Calculated properties

Within DFT (r2SCAN), an H atom (neighbours In at 1.81 Å (which has 4 O), In at 1.98 Å (3 O); nearest O at 2.94 and 3.11 Å) at an O vacancy holding one H (charge 0; as H on metal; the missing O was bonded to 2 In and 1 Zn; nearest metals In at 1.9 Å, In at 2.2 Å, Zn at 2.4 Å, Ga at 3.4 Å and Ga at 3.6 Å) in amorphous InGaZnO4 (remark: a learned potential made the glass; it may ionize in a larger cell; this form is never the stable one in HSE06) is found to have a s-orbital spin population in the atom's PAW sphere of 0.010 electrons.